First-principles data

Compound; System; Theory; Remark; Hf 4f7/2 core-level binding energy (CLBE, from the surface's pre-adsorption vacuum level, aligned to one measured peak) [eV]
hydroxylated monoclinic HfO2(-111), with 2.3 terminal OH and 2.3 bridging OH per nm²; "surface Hf atom (bonded to 7 O, and to Cl of the adsorbate; 1.8 Å below the adsorbate-free surface's top heavy atom) beside intact adsorbed ZrCl4, coverage 0.76 per nm²"; PBEsol ΔSCF on r²SCAN+rVV10 geometries; "its lab check passed, but had no case like this; its calibration, in a metal, may not carry over; at best metastable, as a reacted form is lower; a bond of the surface opens; less sure for a transition metal in a compound"; 21.08
(101) surface of α-cristobalite SiO2 with a single-silanol density of 4.9 nm⁻²; "Hf atom (in C16H41HfN4; bonded to 4 N, and to O of the surface) of reacted Hf(NEt2)4 (turned into C16H41HfN4 (with H from the slab, on O)), adsorbate coverage of 0.61 per nm²"; HSE06 ΔSCF on r²SCAN+rVV10 geometries; "its lab check passed, but had no case like this; its calibration, in a metal, may not carry over; other products may be lower; less sure for a transition metal in a compound"; 20.50